First-principles data

At the HSE06 hybrid DFT level, KLi$_{2}$AcBi$_{2}$ (P$\bar{3}$m1, trigonal) shows a mean electron effective mass of 0.59 m_e.
At the DFT (PBEsol) level, Ca$_{3}$CuN$_{2}$O (P4/mmm, tetragonal) shows a volume of 14.5 Å³/atom.
At the r2SCAN meta-GGA level, Cd$_{5}$SSe$_{4}$ (I$\bar{4}$m2, tetragonal) shows a hole mass (harmonic mean over directions) of 0.274 m_e.
At the DFT (PBEsol) level, the (101) surface of NdCo2P2 (I4/mmm) (3.5 Å film) shows a surface energy of 1.67 J/m2.
According to PET-OMat-S (machine-learned potential), the (100) surface of Y3CBi (P4/mbm) (10.3 Å film) has a surface energy of 0.82 J/m2.
At the r2SCAN meta-GGA level, BaSr2La4O9 (R3) shows a formation energy of -3.37 eV/atom.
At the HSEsol level, Zr substituting for Sc in LiSc2RuO6 (P21/c) (1 in 8) (remark: not the ground state; doubtful) shows a calculated widest gap near the Fermi level of 1.103 eV.
According to r²SCAN+D3(BJ), a vanadium dopant on a Te site in a sheet of Ti$_{2}$TeSe$_{6}$ (1-in-5 replacement) has a net spin moment of the cell of 1 μB and a largest spin moment on one atom of 1.414 μB.
According to WC, the point defect In$_{\mathrm{Ag}}$ in AgCu$_{6}$ (R$\bar{3}$, rhombohedral) (1-in-4 replacement) has a density of states within about 0.4 eV of the Fermi level of 0.283 states/eV per atom.
According to r2SCAN meta-GGA, Ta$_{7}$Nb (I4/mmm, tetragonal) has a lattice constant a of 4.674 Å and a lattice constant c of 13.21 Å.
According to HSE06 hybrid DFT, the point defect Pb$_{\mathrm{Mo}}$ (6-fold site) in Mo$_{5}$Ge$_{3}$ (C2/c, monoclinic) (1-in-20 replacement) has a density of states within about 0.4 eV of the Fermi level of 0.491 states/eV per atom.
According to MACE-MPA-0 (machine-learned potential), the (010) TeO$_{2}$ surface (Fdd2, orthorhombic) (7.9 Å thin film) has a surface energy of 0.47 J/m2.